zinc monoxide, substitutional C on the O site (C_{O}), charge 0, spin 1, about C1 symmetry, nucleus: Zn with 3 O at 1.96 to 1.98 Å and 1 C at 2.05 Å, 2.05 Å from the atom with the most spin
functional: PBEsol on HSE06 geometries
remark: the isotropic part lacks core polarization
isotropic ⁶⁷Zn hyperfine coupling a: 20.9 MHz
axial ⁶⁷Zn hyperfine coupling b (A∥ = a + 2b): 5.28 MHz